Calculated properties

Task: estimate the transition-state theory on optB88-vdW//r2SCAN+rVV10 (no better than guessing on published processes) result for the initial uptake of (benzene)(1,3-cyclohexadiene)ruthenium after the inhibitor bis(dimethylamino)dimethylsilane (100 Pa; a layer with a one-molecule gap in each cell wherever it stays) on clean ruthenium (0001) versus OH-terminated amorphous SiO<sub>2</sub> (4.1 OH/nm²) (precursor at 10 Pa) (remark: r2SCAN+rVV10 missed its lab check on sticking probabilities; first steps on ideal surfaces, not a film's selectivity; one patch of a glass that a learned potential made; the slab has a lower form; this approach missed its lab check on selectivity; uptake on Ru(0001) may be too high; uptake on SiO2 is rough).
Answer: log10(R_Ru(0001)/R_SiO<sub>2</sub>) for uptake at 150 °C 16.0 and log10(R_Ru(0001)/R_SiO<sub>2</sub>) for uptake at 250 °C 14.7